Calculated properties

With rev-vdW-DF2, we obtain for SiOH adsorbed on the Ru(10-11) surface a smallest bond length between Si of the adsorbate and Ru of the surface of 2.43 Å, an O–H bond length in the adsorbate of 0.97 Å and an O–Si bond length in the adsorbate of 1.65 Å.